rigid-ion Morse (force field) predicts that Ba2ZrTiO6 in Fm-3m (+2% biaxial strain in the (001) plane) has a volume of 14 Å^3/atom.